- H-terminated Si0.5Ge0.5(100)-(2×1) with one H per dimer atom, etch step H2O2(g) → H2O (near the surface, with no covalent bond to it) + O (on a further Ge and a further Si), with the surface's Ge-Si parted (the first reaction of H2O2 near the Si-Ge dimer bond of (*GeH)(*Si)2SiH), near the site: one Ge that starts bonded to H at 1.54, Si at 2.40, Si at 2.46 and Ge at 2.44 Å, 1.22 nm² cell: r²SCAN+rVV10 (remark: one random arrangement of the alloy) change in surface-normal dipole per cell at the TS vs. the pre-reaction surface (outward positive) -0.10 e Å, Hirshfeld charge on the reacting Ge atom at the transition state 0.05 e, Hirshfeld charge on the reacting Si atom at the transition state 0.07 e, out-of-plane dipole change per cell with the reaction products still adsorbed (relative to the surface before reaction, positive outwards) 0.05 e Å